DFT results

## monoclinic HfO2 in P21/c, La on Hf's site next to a vacancy of O, charge +2, spin 1/2, on the O site with 3 Hf at a mean 2.08 Å, about C1 symmetry, nucleus: Hf with 7 O at 2.04 to 2.21 Å, 2.19 Å from the atom with the most spin
HSE06 hybrid DFT results
remark: the isotropic part lacks core polarization
principal component of A(¹⁷⁷Hf) with the smallest absolute value: -13.3 MHz
¹⁷⁷Hf A-tensor eigenvalue of intermediate magnitude: -13.8 MHz
largest-magnitude principal value of the ¹⁷⁷Hf hyperfine tensor: -15.7 MHz